First-principles data

## beta1-Cu₃Al, Hf atom occupying an Al lattice site, 1 out of 8
MS-PBEl results
remark: doubtful: it includes the strain energy of another functional's geometry
substitution energy: 1.1 eV

## Mg₉In₂Al intermetallic (P4/mmm), Ca atom occupying a Mg lattice site (site 1 of 4), 1 out of 36
r2SCAN results
substitution energy: 0.0 eV

## Mg₂PdAu₄Zn intermetallic (P4/mmm), Hg atom occupying an Au lattice site, 1 out of 16
HSE06 results
substitution energy: 0.4 eV

## Cd1 S3 Se3 Zn5 (Cm), Li atom occupying a Zn lattice site (site 3 of 5), 1 out of 15
r²SCAN+D4 results
substitution energy: 0.4 eV

## TaIrNiZn (I-4m2), Fe substituting for Ir, 1 in 8
HSE06 results
substitution energy: 2.8 eV

## OsGa₂ intermetallic (Fddd), Cd atom occupying a Ga lattice site, 1 out of 24
PET-OMAD-S (machine-learned potential) results
substitution energy: 1.5 eV

## Ba₂LaNbO₆ (barium lanthanum niobium oxide) (C2/m), P atom occupying an O lattice site (5-fold site), 1 out of 24
SOGGA results
remark: doubtful: it includes the strain energy of another functional's geometry
substitution energy: 6.6 eV

## L12 FePd3 (Pm-3m), Cd substituting for Fe, 1 in 8
PBEsol results
substitution energy: -0.8 eV

## NiAs-type titanium monosulfide, Ag atom occupying a Ti lattice site, 1 out of 18
LDA results
remark: doubtful: it includes the strain energy of another functional's geometry
substitution energy: 3.9 eV

## SrHfPt (P4/nmm), Zr substituting for Hf, 1 in 8
PET-OMat-S (machine-learned potential) results
substitution energy: 0.1 eV

## H1 Na3 Te1 (P6₃/mmc), Se atom occupying a Te lattice site, 1 out of 6
PBEsol results
substitution energy: -0.2 eV

## Sr₂Cu₃InSn₄ intermetallic (C222), Y atom occupying a Sr lattice site, 1 out of 6
PBEsol results
substitution energy: 0.2 eV

## CsAcS₂ (cesium actinium sulfide) (R3̄m), As atom occupying a S lattice site, 1 out of 14
r²SCAN+D3(BJ) results
substitution energy: 3.5 eV

## Co2 Ir2 Ti1 Zn2 Zr1 (P4̄m2), Ta atom occupying a Zr lattice site, 1 out of 4
HSE06 results
remark: doubtful: it includes the strain energy of another functional's geometry
substitution energy: 0.6 eV

## IrRhCuSi (F-43m), Pd substituting for Cu, 1 in 8
HSE06 results
substitution energy: 1.2 eV

## Ag1 Cu1 Si1 Te4 Zn1 (I4̄), Ge atom occupying a Si lattice site, 1 out of 4
r2SCAN results
substitution energy: 0.0 eV

## La3Al2I2 (P-1), Si substituting for Al (3-fold site), 1 in 8
r2SCAN results
substitution energy: -0.7 eV

## La₂Au₃Cu intermetallic (Pmm2), Ni atom occupying an Au lattice site (next to 3 Au), 1 out of 12
PBEsol results
substitution energy: 0.9 eV

## TlGaF₆ (thallium gallium fluoride) (R3̄), Al atom occupying a Ga lattice site, 1 out of 4
HSE06 results
remark: doubtful: it includes the strain energy of another functional's geometry
substitution energy: -3.7 eV

## Mn₂FeSn₃ intermetallic (Cmmm), Zn atom occupying a Sn lattice site (site 1 of 2), 1 out of 18
LDA results
remark: doubtful: it includes the strain energy of another functional's geometry
substitution energy: 1.0 eV

## Cd3 Hg3 S5 Se1 (P1), In atom occupying a Hg lattice site (site 1 of 3), 1 out of 9
r2SCAN results
substitution energy: -0.7 eV

## RhSn₂ intermetallic (I4/mcm), Cd atom occupying a Sn lattice site, 1 out of 16
optB88-vdW results
remark: doubtful: it includes the strain energy of another functional's geometry
substitution energy: 0.0 eV

## NaPd₃Ge₂ (sodium palladium germanide) (Imma), Cd atom occupying a Pd lattice site (site 2 of 2), 1 out of 18
r2SCAN results
substitution energy: 1.7 eV

## Ge3 Ni4 Si5 Ti4 (Pm), Pt atom occupying a Ni lattice site (site 1 of 4), 1 out of 8
MACE-MPA-0 (machine-learned potential) results
substitution energy: -0.4 eV